Calculated properties

The (010) surface of ZrTiSi2 (space group P21/m) (3.7 Å film) was studied in DFT (LDA), where its work function Φ equals 4.3 eV.
Within revPBE, a (0001)-oriented surface of hexagonal niobium disilicide (t_film = 8.8 Å) is found to have a work function Φ of 3.9 eV. As measured, NbSi2 (P6222) has a work function of 4.34 eV.
Within DFT-PBE, a (010)-oriented surface of Sc3InN4 (space group C2/m) (t_film = 4.8 Å) is found to have a work function Φ of 3.7 eV.
A (100)-oriented surface of TaMoN (space group P4/nmm) (t_film = 7.7 Å) was studied in DFT-PBEsol, where its work function Φ equals 4.0 eV.